Calculated properties

[r²SCAN] NiCoFe4As6 (space group P2_1/m, #11): magnetic moment per atom = 0.00 μ_B/atom
[GGA-PBE] MgXeF4 (space group P4/mmm, #123): crystallographic density D_x = 2.87 g/cm3, ΔE vs. competing phases = 239 meV atom⁻¹, cohesive energy E_c = 2.84 eV per atom, density of states at the Fermi energy = 0.16 per eV per atom
[r²SCAN] LiGeP (space group P6_3mc, #186): E_form = -0.35 eV per atom
[r²SCAN] spinel Co2CdO4: mean atomic volume = 10.4 A^3/atom
[r²SCAN] AlNiHf (space group P-62m, #189): crystallographic density D_x = 9.48 g/cm3, ΔE vs. competing phases = -76 meV atom⁻¹, cohesive energy E_c = 5.54 eV per atom, density of states at the Fermi energy = 0.30 per eV per atom
[r²SCAN+U] V2ScMgO6 (space group P1, #1): highest magnetic moment on any atom = 1.40 μB, magnetization = 0.34 T, energy by which FM order is favored over the best competing order = 1 meV per magnetic atom
[r²SCAN] Tl2Cu3O4 (space group I4/mmm): E_form = -0.67 eV per atom
[r²SCAN] ZnNi3CaGe (space group P-62m, #189): crystallographic density D_x = 6.67 g/cm3, cohesive energy E_c = 3.93 eV per atom, density of states at the Fermi energy = 0.372 per eV per atom